Simulation summary

Task: estimate the DD-RSH-CAM result for substitutional nickel on the molybdenum site (Ni(Mo)) in 2H-molybdenum(IV) sulfide.
Answer: d_min(Ni–S), q = -4 2.34 Å and off-center displacement of Ni (charge state -4) 0.31 Å